the reaction Co(tmeda)Cl2* + Si(CH3)3* → Co(tmeda)Cl* + SiCl(CH3)3* on Co(0001) (tmeda: tetramethylethylenediamine) was studied in harmonic transition-state theory on rev-vdW-DF2 (remark: this method missed its lab check on barriers; a pose with a barely broken bond is lower; the barrier may be far too high, as the path may not begin at the reactant's lowest pose; the path may not begin at the reactant's pose; only an estimate, as no saddle converged), where its log10(k_rev/s⁻¹) at 300 °C, per site at unit coverages equals 3.0.
Within r2SCAN on HSE06 geometries, a B atom occupying a Ga lattice site neighboring a Sc atom occupying a Ga lattice site (BGa–ScGa) in wurtzite GaN in P6_3mc (charge +1, spin 1/2, about Cs symmetry, nucleus: N with 3 Ga at 1.94 to 1.96 Å, with the most spin) (remark: in a test radical the isotropic part was over 25% off the all-electron value) is found to have an a_iso(¹⁴N) of 55.6 MHz and a ¹⁴N anisotropic hyperfine constant b (A∥ = a + 2b) of 36.3 MHz.
A Cu atom occupying a Hf lattice site (CuHf) in hafnon (HfSiO4) was studied in DFT-r2SCAN (remark: the spin is unsure; this charge state isn't settled), where its μ_Cu in the PAW sphere at defect charge state q = 0 equals 0.98 Bohr magnetons.
Within G₀W₀@r2SCAN + r2SCAN+rVV10 relaxation energies, a Pd atom occupying an Al lattice site (PdAl) in ordered AlSb0.75As0.25 in P-43m (ordered phase of the alloy) (remark: spin-orbit coupling matters here, and is left out; less sure for a partly filled d or f shell; not converged with the cell's size; not checked against measurements) is found to have an ε(+1/0) − Ev of 0.34 eV.
calcium-doped ZnO, hexagonal BN-like polymorph with planarity enforced, 25% cation-site doping (+3% biaxial strain relative to the wurtzite phase's (0001) plane, one Zn36Ca12O48 SQS cell) was studied in DFT (LDA) (remark: not checked against measurements), where its lattice parameter a equals 3.423 Å and its lattice parameter c equals 4.612 Å.
Within rev-vdW-DF2, RuCl4 adsorbed on the Ru(0001) surface precovered with 23.6 × 10^14 B atoms/cm² (1.02 nm² surface supercell) (remark: the surface itself rearranges; a bond is so stretched that an adsorbate may be little more than its pieces; an adsorbed state may be short-lived; the layer has a lower arrangement that the search missed; the search may have missed a lower arrangement of the layer) is found to have a smallest bond length between Ru of the adsorbate and B of the surface of 2.03 Å, a smallest bond length between Cl of the adsorbate and B of the surface of 1.77 Å and a longest Ru-Cl bond length in the adsorbate of 2.44 Å.
the nitrogen vacancy with an added chlorine atom near the interface of Al2O3 deposited on Al0.25Ga0.75N(0001) (at a depth of 1.5 Å in Al0.25Ga0.75N, measured from interface 1 between its Ga face (0001) and Al2O3) was studied in DFT-HSE06 (remark: one site in one model; a metastable level; this method missed its lab check), where its thermodynamic charge transition level ε(+2/+1) referenced to the Al0.25Ga0.75N valence band maximum equals 3.49 eV and its thermodynamic charge transition level ε(+1/0) referenced to the Al0.25Ga0.75N valence band maximum equals 3.30 eV.
Within PBEsol on HSE06 geometries, a C atom occupying a N lattice site neighboring a vacancy on the B sublattice (CN–VB) in BN in F-43m (charge -1, spin 1/2, about Cs symmetry, nucleus: B with 4 N at 1.52 to 1.59 Å, 1.52 Å from the atom with the most spin, mean of 2 alike, the higher in isotropic coupling's size of 2 such) is found to have a ¹¹B isotropic HFCC of -8.94 MHz, a ¹¹B anisotropic hyperfine constant b (A∥ = a + 2b) of 1.62 MHz, a ¹¹B quadrupolar coupling constant CQ of -0.59 MHz and a Voronoi spin population of the atom of -0.001 electrons.
Within DFT-r2SCAN, an In atom (bonded to 6 O; to 5 O without the defect; 2.79 Å from the defect) at interstitial H (charge +1; as a hydroxyl; nearest metals Zn at 2.4 Å, In at 2.8 Å, In at 2.8 Å, In at 2.9 Å and In at 3.2 Å) in amorphous indium-zinc oxide (2:1 In:Zn) (remark: not checked against measurements; a learned potential made the glass; without the cell's charged background, about 0.2 eV higher per unit of positive charge; with the core hole its sign may differ) is found to have an initial-state indium 1s core-electron binding energy minus its mean value in the film without defects of 0.24 eV and a change in the atom's initial-state In 1s binding energy on introducing the defect of 0.09 eV.
An ordered monolayer of the amine C4H11N (R-NH2 → RNH2*, R = butyl) on bare CoSi2(111), ending in a Si-Co-Si trilayer was studied in r2SCAN+rVV10 on rev-vdW-DF2 geometries (remark: not checked against measurements; a small difference, which magnifies errors; at one density or more, not every molecule is bonded to the surface), where its energy change per molecule added on taking the packing density from 3.28 to 4.10 per nm² (negative if energy is released) equals -0.7 eV and its energy change per molecule added on taking the packing density from 4.10 to 5.47 per nm² (negative if energy is released) equals -0.5 eV.
Within rev-vdW-DF2//r2SCAN+rVV10, the etch step *Zr + *OH + HF(g) + H2O(g) → *Zr-F + H2O(g) + H2O(g) (HF turning OH into H2O, with H2O as the proton's relay) on monoclinic ZrO2(-111) hydroxylated with 2.3 terminal and 2.3 bridging OH plus 2.3 H2O per nm² (1.33 nm² supercell) (remark: not checked against measurements) is found to have a simultaneous adsorption energy of both reactant molecules (below zero when bound) of -1.56 eV, an E(separated products) − E(separated reactants) of -0.24 eV, a reaction energy ΔE at the most favourable site found (isolated reactants to isolated products) of -0.47 eV and a ΔE (separated reactants → adsorbed products) of -1.93 eV.
BP (F-43m) with a substitutional selenium concentration of 1.3×10²¹ cm⁻³ (3.12% of the phosphorus sublattice) (neutral dopants in a periodic supercell, undoped r2SCAN lattice parameters, without SOC) was studied in DFT-r2SCAN (remark: not checked against measurements), where its energy shift of the top of the valence band on doping, with the cores of the host atoms lined up equals -0.072 eV, its valence-band-edge spectral weight after doping equals 99 %, its Se contribution to the valence band maximum equals 1.4 %, its conduction-band shift ΔEc relative to the undoped crystal, aligned at the host cores equals -0.088 eV, its spectral weight retained by the conduction band edge equals 98 % and its selenium character of the conduction band edge equals 3.5 %.
Within rev-vdW-DF2//r2SCAN+rVV10, the ligand transfer F* + SnCl4 → Cl* + SnFCl3, which hands Cl to the added Zr atom (originally bonded to 6 F) on (100) surface of β-ZrF4 with one ZrF4 unit added (surface unit cell of 1.54 nm²) (remark: r2SCAN+rVV10 missed its lab check on barriers; a higher saddle may lie on the way; the saddle may be that of another motion) is found to have an activation energy Ea, referenced to the adsorbed state of 0.16 eV, a relative energy of the transition state, with the separated reactants as zero of -0.18 eV, a reverse activation energy from the adsorbed products of 0.06 eV and an overall barrier including desorption (largest rise from any state to a later one) of 0.96 eV.
the activated complex in the gas-phase protolytic reaction between Ta(CH3O)3F2 and CH3OH that yields Ta(CH3O)4F and HF (on the S = 0 spin surface) was studied in ωB97X-D3(BJ), where its H-F distance (forming bond) equals 0.98 Å and its Mayer bond order of the developing hydrogen–fluorine bond equals 0.81.
Within HISS + transition-state theory with a kT/h prefactor, Si dangling bond (Ge, O, Si back bonds) near the interface in HfO2/SiO2/Si0.5Ge0.5(001) strained to match Si (0.7 Å into the Si0.5Ge0.5 from interface 1, the upper (001) face of Si0.5Ge0.5 against SiO2, total charge 0, reaction: Si-H → H in one of that atom's back bonds) (remark: one path at one site in one model; the same calculation in HSE06 missed its lab check) is found to have a base-10 logarithm of the zero-point-corrected forward rate in s⁻¹ at 125 °C of -17.1 and a base-10 logarithm of the zero-point-corrected forward rate in s⁻¹ at 400 °C of -4.6.
An O atom (in CHCoO2; bonded to C and Co; one of 2 alike) of the adsorbed product of the step O-Co(C5H5)* + HCOOH → O-Co(O2CH)* + CpH (earlier: CoCp2 binds at O-H and loses Cp as CpH) on α-cristobalite SiO2(101) surface with 4.9 single silanol groups per nm² (surface concentration Γ = 0.61 nm⁻²) was studied in r2SCAN ΔSCF on r2SCAN+rVV10 geometries (remark: its lab check passed, but had no case like this; the product may have lower forms), where its BE(O 1s) relative to E_vac of the surface prior to adsorption (single-line experimental calibration) equals 538.11 eV, its XPS chemical shift of O 1s from the substrate component equals 0.13 eV, its O 1s XPS shift due to initial-state effects, measured from the substrate's own peak equals 0.15 eV and its O 1s XPS shift due to final-state effects, measured from the substrate's own peak equals -0.02 eV.
A Mo atom occupying a Ga lattice site (MoGa) in zinc-blende GaAs in F-43m (most stable configuration of each charge state) was studied in DD-r2SCAN, where its relaxation volume of the defect with charge +1, electron chemical potential at the VBM equals 5.3 Å³, its relaxation volume of the defect with charge +1, electron chemical potential at the CBM equals 23.6 Å³, its slope of defect formation energy vs. (001) biaxial tensile strain, charge state +1, Fermi level at VBM equals -29 meV/% and its formation energy change per unit tensile strain under [110] uniaxial stress, q = +1, EF at the valence band maximum equals -14 meV/%.
the dissociation of adsorbed Mo(C6H6)(CO)3 to adsorbed Mo(C6H6)(CO)2 and CO on the Mo(110) surface with NH preadsorbed at a coverage of 9.1 nm⁻² (1.75 nm² surface supercell) was studied in optB88-vdW//rev-vdW-DF2 (remark: the same calculation in rev-vdW-DF2 missed its lab check on clean surfaces' barriers; the barrier may be too high, as the path starts above the reactants' lowest state; counts from the reactant's rearranged layer; the top may be too high, as its layer is in a higher form than the reactant's), where its Ea,app (from the gas-phase reactant) equals -2.29 eV and its change in transition-state energy from the clean surface, with both energies relative to the gas equals 2.28 eV.
A Sr atom occupying a Ga lattice site (SrGa) in beta-Ga2O3 in C2/m (charge +2, spin 3/2, on the Ga site with 6 O at a mean 2.00 Å, about Cs symmetry, nucleus: O with 3 Ga at 1.87 to 2.09 Å, 2.33 Å from the atom with the most spin, mean of 2 alike) was studied in r2SCAN on HSE06 geometries (remark: a lower, rearranged state exists; a state with opposed spins is lower; the ground state is unsure), where its nuclear quadrupole coupling constant of ¹⁷O equals -3.73 MHz and its Voronoi spin population of the atom equals 0.380 electrons.
Within DFT-r2SCAN, a Rh atom occupying a La lattice site (RhLa) in hexagonal La2O3 in P-3m1 (remark: this charge state isn't settled) is found to have a minimum Rh–O interatomic distance in charge state +5 of 1.94 Å and a Rh displacement from the ideal lattice site, charge state +5 of 0.50 Å.
a shorted capacitor of wurtzite AlN (0001) on Pt(111) and under Ti-ended TiN(111) (8 cation planes thick, fcc Pt and rock-salt TiN strained to fit the film, abrupt single-domain model) was studied in r2SCAN+rVV10 (remark: not checked against measurements; an electrode reconstructed), where its polarisation-induced change in mean electron barrier Δφn (both interfaces, up state minus down state) equals 0.19 eV, its up-polarity energy with respect to down polarity equals 3.23 J m-2 and its top-electrode voltage that equalises the energies of the two polarisation states (to first order) equals -1.19 V.
an intermediate of the gas-phase ligand exchange VOCl3 + AlI3 → VOCl2I + AlClI2 (singlet, with both the old and the new bonds) was studied in ωB97X-D3(BJ), where its distance between the V and Cl atoms whose bond is broken in the reaction equals 2.44 Å, its V-Cl MBO (bond broken on reaction) equals 0.61, its distance between the Al and I atoms whose bond is broken in the reaction equals 2.58 Å, its Al-I MBO (bond broken on reaction) equals 0.71, its V-I internuclear distance for the bond formed in going from reactants to products equals 2.72 Å and its vanadium-iodine bond order from Mayer analysis for the bond that the reaction forms equals 0.78.
Within rev-vdW-DF2 with HSE06 band edges, Co at an interstitial site (Co_i) in hafnium oxide HfO2 in P4_2/nmc (using elemental reference phases for the atomic chemical potentials) (remark: a lower state may be missing; not checked against measurements) is found to have a formation energy (EF = Eg/2) of 3.41 eV and a stable charge state q at midgap EF of 1 e.
Within ωB97X-D3(BJ), the product complex of the gas-phase abstraction Ir(MeCp)(chd) + O → Ir(cyclo[CH2CHCHCHCHCH])(MeCp) + OH (triplet; chd: 1,3-cyclohexadiene) is found to have a distance between the C and H atoms whose bond is broken in the reaction of 2.68 Å, a C-H MBO (bond broken on reaction) of 0.00, an O-H internuclear distance for the bond formed in going from reactants to products of 0.97 Å and an oxygen-hydrogen bond order from Mayer analysis for the bond that the reaction forms of 0.95.
β-Ga2O3 (space group C2/m) doped with 1.6×10²¹ cm⁻³ V (4.17% substitution on the Ga sublattice) (dopants: neutral and periodic, site neighbors: 6 O, lattice: undoped r2SCAN, site symmetry: m, SOC: off) was studied in HSE06 on r2SCAN geometries (remark: not checked against measurements), where its rms electron–impurity matrix element times supercell volume at momentum transfer 0.67 Å⁻¹, 1.21 eV from the band edge equals 55 eV Å³.
Within ωB97M-V//r2SCAN+rVV10, SiH2(NHtBu)2 adsorbed on bare Cu2O(111) (coverage 0.81 per nm², reacted: split into SiC8H21N2 (on Cu and O) and OH (with O from the surface, unbound), 1 Si-H bond opened) (remark: not checked against measurements; other products may be lower) is found to have a ΔE_ads, reactive, from the gas phase (exothermic < 0) of -2.68 eV.
An O atom (neighbours Ga at 1.80 Å (which has 4 O), Ga at 1.84 Å (5 O), Zn at 2.01 Å (4 O)) in amorphous Ga-Zn oxide (Ga:Zn = 1:2) (defect-free, quenched sample 4, 1 eV broadening, energy scale calibrated to ZnO's measured peak) was studied in r2SCAN with half a core hole (remark: such values missed their lab check; a learned potential made the glass), where its photon energy at which the O K-edge absorption cross section first reaches 0.25 Mb equals 532.73 eV, its O K-edge XAS intensity-weighted average energy (IWAE, 528–548 eV) equals 539.52 eV, its O K-edge XAS peak position (1st of 5 peaks) equals 535.4 eV, its O K-edge photoabsorption peak location (no. 2 of 5) equals 536.9 eV, its O K-edge XANES peak position (peak 3 of 5) equals 538.8 eV and its oxygen K-edge absorption peak energy (4th of 5 peaks) equals 541.7 eV.
Substitutional Re (ReC) in diamond (C) (charge +1, spin 1, about Td symmetry, nucleus: C with 4 C at 1.54 Å, 3.57 Å from the atom with the most spin, mean of 6 alike) was studied in PBEsol on HSE06 geometries, where its A_iso(¹³C) equals 0.05 MHz, its ¹³C anisotropic hyperfine parameter b (A∥ = a + 2b) equals 0.42 MHz and its Voronoi spin population of the atom equals 0.000 electrons.
P substituting for Ni at the coincidence interface of Si-terminated NiSi2(111) with Ti-terminated TiN(111) (preferred site, area per solute 0.88 nm², surface cell ratio 7:12, relative rotation 10.9°, residual TiN strain -2.8% / -2.8%) was studied in DFT-r2SCAN (remark: an idealized interface, with no sites tried inside the TiN), where its r_min(P–Si) measured from the solute equals 2.30 Å, its r_min(P–Ti) measured from the solute equals 2.46 Å, its P solute charge from Bader analysis equals -1.51 e and its Voronoi volume of the P solute equals 14.8 Å³.
A N atom occupying a P lattice site neighboring H at an interstitial site (N_P–H_i) in zinc-blende InP in F-43m (charge state +1, C_3v symmetry) was studied in PBEsol at r2SCAN's lattice, where its defect bond length d_H-N from a single-k-point calculation in the 64-site supercell equals 1.038 Å.
Ta on Si's site in zinc-blende SiGe in F-43m (an ordered alloy, charge -1, spin 1, about Td symmetry, nucleus: Ta with 4 Ge at 2.52 Å, part of the defect and with the most spin) was studied in DFT-HSE06 (remark: transition-metal guests' couplings missed their lab check; the orbital term is left out, and may be large; the isotropic part lacks core polarization; in a test radical the isotropic part was over 25% off the all-electron value), where its A_dip(¹⁸¹Ta) (A∥ = A_iso + 2A_dip) equals 0.00 MHz.
The reaction Si-N + H2S → Si-SH + H-N of one molecule with one Si-N bond in a-SiOCN (11 at.% H, Si40O40N18C10H14 supercell) (one 1.72 Å Si-N bond singled out for a low TS, attacked Si center bearing 1 O and 3 N, outgoing N attached to 1 H and 2 Si with its other bonds 116° and 116° from the one that breaks) was studied in r2SCAN+rVV10 (remark: this method missed its lab check on reaction energies; the glass is a bond-switching model; the attacked bond doesn't fully break), where its product-state energy with the free molecule plus empty glass as the zero of energy (negative = more stable) equals -0.05 eV.